[DFT-PBE] indium(III) antimonide-I, (110) surface, 7.0 Å film: surface energy = 0.4 J/m²
[PET-OMat-S (machine-learned potential)] Cd2SeTe (P3m1), (11-20) surface, 11.1 Å film: surface energy = 0.2 J/m²
[DFT-r2SCAN] Ga3PSb2 (Imm2), (100) surface, 4.2 Å film: surface energy = 0.5 J/m²
[DFT (LDA)] ZrTiGe2Si2 (C2), (100) surface, 8.7 Å film (remark: doubtful: it includes the strain energy of another functional's geometry): surface energy = 1.7 J/m²
[MACE-MPA-0 (machine-learned potential)] Zn3STe2 (P3m1), (11-20) surface, 4.1 Å film: surface energy = 0.1 J/m²
[DFT-PBE] MgZnO2 (magnesium zinc oxide) (I41/amd), (001) surface, 10.6 Å film (remark: doubtful: it includes the strain energy of another functional's geometry): surface energy = 0.6 J/m²
[DFT-PBEsol] WMoC (P3m1), (11-20) surface, 6.1 Å film: surface energy = 3.5 J/m²
[DFT-PBEsol] CdIn3 intermetallic (P63/mmc), (0001) surface, 5.4 Å film: surface energy = 0.4 J/m²